Pd4Au3 [Immm], He_i by DFT (r2SCAN) → binding energy of one added He atom -3.29 eV, volume that one added He atom takes up 10.2 Å³, change of the cell's net moment with one He atom added 0.00 μB
orthorhombic TiNiSi [Pnma], interstitial He by DFT (r2SCAN) → binding energy of one added He atom -3.74 eV, volume that one added He atom takes up 6.0 Å³, change of the cell's net moment with one He atom added 0.00 μB
Gd2Si2O7 [P21/c], He_i by DFT (r2SCAN) → binding energy of one added He atom -1.10 eV, volume that one added He atom takes up 5.9 Å³, change of the cell's net moment with one He atom added 0.00 μB
Nb3Si [I-4], interstitial He by DFT (r2SCAN) → binding energy of one added He atom -3.11 eV, volume that one added He atom takes up 5.3 Å³, change of the cell's net moment with one He atom added 0.00 μB
V12Al3C8 [P63/mcm], He_i by DFT (r2SCAN) → binding energy of one added He atom -3.32 eV, volume that one added He atom takes up 6.2 Å³, change of the cell's net moment with one He atom added 0.00 μB
Ti8GeSi7 [P-1], interstitial He by DFT (r2SCAN) → binding energy of one added He atom -3.78 eV, volume that one added He atom takes up 7.3 Å³, change of the cell's net moment with one He atom added 0.00 μB
Sc2SnSb [Cmcm], He_i by DFT (r2SCAN) → binding energy of one added He atom -1.87 eV, volume that one added He atom takes up 8.8 Å³, change of the cell's net moment with one He atom added 0.00 μB
HfAsS [Immm], He_i by DFT (r2SCAN) (remark: in a cell of 12 atoms) → binding energy of one added He atom -1.88 eV, volume that one added He atom takes up 7.2 Å³
rocksalt YAs, He_i by DFT (r2SCAN) (remark: in a cell of 16 atoms) → binding energy of one added He atom -1.84 eV, volume that one added He atom takes up 6.9 Å³
PbZr2O2 [I4/mmm], He_i by DFT (r2SCAN) (remark: in a cell of 20 atoms) → binding energy of one added He atom -2.52 eV, volume that one added He atom takes up 6.4 Å³
Ni2Si3 [P63/mmc], He_i by DFT (r2SCAN) → binding energy of one added He atom -2.09 eV, volume that one added He atom takes up 4.0 Å³, change of the cell's net moment with one He atom added 0.00 μB
TiAs [P63/mmc], He_i by DFT (r2SCAN) (remark: in a cell of 24 atoms) → binding energy of one added He atom -2.62 eV, volume that one added He atom takes up 7.4 Å³
HfPd6Sn [P4/mmm], He_i by DFT (r2SCAN) (remark: in a cell of 16 atoms) → binding energy of one added He atom -3.85 eV, volume that one added He atom takes up 11.4 Å³
V4GaGeC2 [P-6m2], interstitial He by DFT (r2SCAN) → binding energy of one added He atom -3.92 eV, volume that one added He atom takes up 7.6 Å³, change of the cell's net moment with one He atom added 0.00 μB
D022 TiAl3 [I4/mmm], He_i by DFT (r2SCAN) → binding energy of one added He atom -3.47 eV, volume that one added He atom takes up 8.4 Å³, change of the cell's net moment with one He atom added 0.00 μB
HgCd3Te4 [I-42m], He_i by DFT (r2SCAN) → binding energy of one added He atom -0.31 eV, volume that one added He atom takes up 3.3 Å³, change of the cell's net moment with one He atom added 0.00 μB
Zr6N5 [C2/m], He_i by DFT (r2SCAN) (remark: in a cell of 22 atoms) → binding energy of one added He atom -3.02 eV, volume that one added He atom takes up 4.2 Å³
Nb5Si3 [P63/mcm], He_i by DFT (r2SCAN) → binding energy of one added He atom -1.94 eV, volume that one added He atom takes up 3.2 Å³, change of the cell's net moment with one He atom added 0.00 μB
CaNiAl2 [Cmcm], He_i by DFT (r2SCAN) (remark: in a cell of 16 atoms) → binding energy of one added He atom -1.45 eV, volume that one added He atom takes up 8.5 Å³
Mn4Ni15Ga [P4/mmm], interstitial He by DFT (r2SCAN) → binding energy of one added He atom -4.51 eV, volume that one added He atom takes up 7.5 Å³, change of the cell's net moment with one He atom added 0.42 μB
Ti2V2C3 [C2/m], interstitial He by DFT (r2SCAN) → binding energy of one added He atom -2.86 eV, volume that one added He atom takes up 5.0 Å³, change of the cell's net moment with one He atom added 0.00 μB